DFT results

α-quartz silicon(IV) oxide, hafnium dopant on a silicon site complexed with an aluminum dopant on a silicon site, charge 0, spin 1/2, about C1 symmetry, nucleus: Hf with 4 O at 1.90 to 2.01 Å, part of the defect, 2.01 Å from the atom with the most spin
functional: DD-PBE0 on HSE06 geometries
remark: HSE06, which gave the structure, may spread the hole too far; the isotropic part lacks core polarization
A_iso(¹⁷⁷Hf): -23.9 MHz
¹⁷⁷Hf anisotropic hyperfine parameter b (A∥ = a + 2b): 5.41 MHz

pristine (111) facet of Al, ordered monolayer of the alkyne C14H26 (R-C≡CH → RCC* + ½ H2, R = dodecyl), 4.15 × 10¹⁴ molecules/cm², 2 per cell
functional: rev-vdW-DF2
remark: this kind of calculation missed its lab check; such tilts were far too large
tail tilt ⟨θ⟩ from the surface normal: 42.5 degrees

ZnO (zinc monoxide), lithium dopant on a zinc site complexed with a lithium dopant on a zinc site, charge -1, spin 1/2, about C1 symmetry, nucleus: O with 2 Zn at 1.98 to 1.99 Å and 1 Li at 2.04 Å, with the most spin
functional: r2SCAN on HSE06 geometries
remark: in a test radical the isotropic part was over 25% off the all-electron value
¹⁷O Fermi contact term: -72.7 MHz
electron–nuclear dipolar coupling constant T for ¹⁷O (A∥ = A_iso + 2T): -91.4 MHz

hydroxylated m-HfO₂(1̄11) with 2.3 terminal and 2.3 bridging OH groups per nm², band of the bend of OH bonded to two Hf (the higher in wavenumber of 2 such; 2 modes per cell) at the reacting site before the step O-H* + Si(nPr)Cl3 → O-Si(nPr)Cl2* + HCl, simulation cell of 1.3 nm²
functional: PBEsol
remark: not checked against measurements; rough, from few k-points
in-plane infrared intensity I_x + I_y per cell: 220 km/mol

a-InGaZnO (In:Ga:Zn = 1:3:6), O atom (bonded to 1 In and 3 Zn at 1.90 to 2.07 Å), melt-quench model no. 7, without defects
functional: r2SCAN
remark: such values missed their lab check; a learned potential made the glass
¹⁷O QCC (C_Q): -1.28 MHz
quadrupolar asymmetry: 0.87

the reaction Ru(chd)(CO)3* → Ru(chd)(CO)2* + CO* on Ru/Si-terminated CsCl-type RuSi(110) precovered with 12.9 Si per nm², 1.7 nm² cell, chd: 1,3-cyclohexadiene
functional: RPBE//rev-vdW-DF2
remark: the clean surface was searched harder than the layer; it binds differently on the clean surface
change in transition-state energy from the clean surface, with both energies relative to the gas: 1.54 eV

α-aluminum(III) oxide in R3̄c, silicon in an interstitial position, defects of charge +2 at 1×10²⁰ cm⁻³, 300 K, single-mode relaxation time approximation, no scattering by free electrons or holes
functional: r2SCAN + T-matrix and Boltzmann transport
remark: this method missed its lab check on dopants that give free carriers; the defect's scattering is probably a little low
50% accumulation frequency of the lattice thermal conductivity: 3.6 THz
cutoff phonon mean free path for 50% accumulation of κ_lat: 65 nm

wurtzite GaN with Ca on 16.7% of the cation sites and Si on 16.7% of the cation sites, (0001) film at 0% biaxial strain, one quasi-random Ga32Ca8Si8N48 cell, uniform polarization reversal through the layered hexagonal structure
functional: r2SCAN
remark: not checked against measurements
activation barrier for ferroelectric switching: 502.1 meV per formula unit
energy difference between the reversed and initial states at fixed dopant positions: -1.6 meV per formula unit
switched charge density along c divided by two (P_s): 126.7 μC/cm2

a single Al adatom on Si(100)-(2×1), with one OH and one H on each dimer, and every OH on the same side of the row
functional: PBEsol
remark: the same calculation in r2SCAN+rVV10 missed its lab check on barriers; the adatom is only metastable, as it can react with the surface; the search for paths was incomplete
lowest hopping diffusion barrier: 0.412 eV
adatom migration barrier for hopping in the second most favorable direction: 0.826 eV

Ir(CH₃C(O)CHC(CH₂)O)(C₂H₄)₂* on Ir(100)
functional: optB88-vdW//rev-vdW-DF2
remark: the same calculation in rev-vdW-DF2 missed its lab check; a bond is so stretched that an adsorbate may be little more than its pieces
formation energy referenced to solid Ir and gas-phase CH₄, H₂O and H₂: 6.57 eV

bare GaSb(110), etch step *SbH2 + *SbH → *Sb + SbH3(g) (SbH3 forming from SbH2 and a neighbouring SbH; once the site has reacted with 3 HCl), 1.58 nm² cell
functional: RPBE//r2SCAN+rVV10
remark: not checked against measurements; other bonds change too; the initial surface may have a lower form
energy change on reaction to the separated products: 0.66 eV
reaction energy (to the separated products, at the best site found): -0.05 eV
ΔE (adsorbed products, before desorption): 0.86 eV

amorphous In-Ga-Zn oxide (In:Ga:Zn = 1:3:2), O atom (bonded to 2 In and 1 Ga; to 1 In and 2 Ga without the defect; 2.47 Å from the defect) at interstitial H (charge -1; as H on metal; nearest metals In at 1.8 Å, In at 2.3 Å, Ga at 2.4 Å, Ga at 2.7 Å and Ga at 3.1 Å)
functional: r2SCAN
remark: not checked against measurements; a learned potential made the glass; usually not the lowest form at this charge; includes a lasting rearrangement of the glass; without the cell's charged background, about 0.2 eV higher per unit of positive charge; with the core hole its sign may differ
initial-state contribution to the O 1s binding energy shift from the average over O atoms in the defect-free film: -0.30 eV
ΔE_B(O 1s, initial state) with respect to the same site in the defect-free cell: -0.39 eV

Sc- and H-doped o-HfO₂ (Pca2₁), Sc on 6.25% of cation sites and H on 3.12% of anion sites, stress-free boundary conditions, one quasirandom Hf₃₀Sc₂O₆₂H₂ simulation cell, whole-cell polarization switching that swaps polar and spacer layers
functional: LDA
remark: not checked against measurements
energy difference between the reversed and initial states at fixed dopant positions: 20.1 meV per formula unit
switched charge density along c divided by two (P_s): 55.2 μC/cm2

monoclinic β-Ga₂O₃ (C2/m) with 1.67% of the Ga atoms replaced by Pb (6.3×10²⁰ cm⁻³), periodically repeated neutral dopants, site with 6 O neighbors and point symmetry m, r2SCAN lattice constants of the pristine host, no SOC
functional: r2SCAN
remark: not checked against measurements; another form is close in energy, and other methods may prefer it
calculated majority-spin in-gap impurity band centroid above the valence band edge: 2.17 eV
calculated in-gap impurity band minimum above the VBM (majority spin): 2.05 eV
calculated majority-spin in-gap impurity band maximum above the valence band edge: 2.20 eV
degree of filling of the spin-majority impurity band in the forbidden gap: 100 %
Pb-projected weight of the in-gap impurity band (majority spin): 37 %
percentage of the dopant-induced majority-spin band in the gap residing on the atoms next to lead: 49 %

aqueous Si(SiH₃)₃-H + OH⁻ reaction (Si-H cleavage, Si cluster model), 4 additional explicit water molecules, 1 M etchant, associative mechanism
functional: PBE0-D3(BJ)/SMD//B3LYP-D4
remark: this method missed its lab check; the change with temperature is unreliable
log10 of the per-bond transition state theory rate in s⁻¹ at 80 °C in 1 M etchant: 0.9

SiCl2F2 adsorbed on Si-terminated ZrSi2(021) (axes c < a < b)
functional: rev-vdW-DF2
remark: this method missed its lab check
energy of adsorption (negative = exothermic): -0.30 eV
formation energy relative to HF(g), SiH₄(g), HCl(g) and H₂(g): -4.43 eV

a-Ga-Zn-O (cation ratio Ga:Zn = 2:1), O atom (bonded to 2 Ga and 1 Zn; 3.29 Å from the defect) at an O vacancy (charge 0; the missing O was bonded to 2 Ga and 1 Zn; nearest metals Zn at 1.5 Å, Ga at 1.6 Å, Ga at 1.8 Å, Ga at 3.1 Å and Ga at 3.3 Å)
functional: LAK on r2SCAN geometries
remark: such values missed their lab check; a learned potential made the glass
¹⁷O QCC (C_Q): -4.04 MHz

the gas-phase ligand exchange WH3Cl2 + SiH4 → WH4Cl + SiH3Cl
functional: PW6B95-D3(BJ)//ωB97X-D3(BJ)
remark: not checked against measurements; strong spin-orbit coupling is left out
H(products) − H(reactants) at 298 K: 69.6 kJ/mol

a-Ga-Zn-O (cation ratio Ga:Zn = 1:2), O atom (bonded to 4 Zn; to 5 Zn without the defect; 2.89 Å from the defect) at an O vacancy (charge +2; the missing O was bonded to 1 Ga and 3 Zn; nearest metals Ga at 2.1 Å, Zn at 2.4 Å, Zn at 2.4 Å, Zn at 2.6 Å and Zn at 3.3 Å)
functional: HSE06 on r2SCAN geometries
remark: such values missed their lab check; a learned potential made the glass; includes a lasting rearrangement of the glass
¹⁷O QCC (C_Q): 2.48 MHz

rutile TiO2 in P42/mnm, Tc on Ti's site, charge -1, spin 1, about D2h symmetry, nucleus: O with 2 Ti at 1.87 to 1.94 Å and 1 Tc at 2.05 Å, 2.05 Å from the atom with the most spin, mean of 4 alike
functional: HSE06
¹⁷O principal hyperfine coupling constant (smallest in magnitude): 1.23 MHz
¹⁷O principal hyperfine coupling constant (middle by magnitude): 3.06 MHz
¹⁷O HFC principal value A_ii (greatest in magnitude): -5.55 MHz
core-polarisation term of the isotropic ¹⁷O HFCC: 1.74 MHz

hydroxylated rutile SnO2(110), with 4.7 terminal OH and 4.7 bridging OH per nm², ordered monolayer of the aminosilane C22H49NSi (O-H* + R-SiMe2(NMe2) → O-SiMe2R* + HNMe2, R = octadecyl), 3.11 molecules per nm², 2 per cell
functional: BEEF-vdW on rev-vdW-DF2 geometries
remark: not checked against measurements; sensitive to the slab's thickness
SAM formation energy per molecule vs the unfunctionalized surface and gas-phase precursor (negative if exothermic): -1.22 eV

RuTi in Pm-3m, Mn migration by the vacancy mechanism, on Ti's site, paired with a vacancy of Ti
functional: RPBE on r2SCAN geometries
remark: not checked against measurements; an upper bound; a lower path may be missing; activation energies built on it missed their lab check
barrier to long-range 3D migration: 2.43 eV
E_saddle,max (solute hops) − E_min (solute–vacancy pair): 2.18 eV

O vacancy near the interface of amorphous Al₂O₃ on bixbyite In₂O₃(001), d = 4.0 Å from interface 1 into a-Al₂O₃, local coordination 3 × Al
functional: HSE06
remark: one site in one model
M_tot (spin) for charge state +2: 0.00 μB
R_min(Al-Al) across the vacancy (charge +2): 3.06 Å

tetragonal strontium titanium trioxide, hydrogen in an interstitial position complexed with an aluminum dopant on a titanium site, charge 0, C1 but nearly Cs symmetry, local vibrational mode: the 3rd highest of 3, a bend or wag of H across its bond to O
functional: HSE06 at r2SCAN's lattice
remark: the perfect host has unstable modes in r2SCAN; may lie within the host's longitudinal optical band
ω_harm: 885 1/cm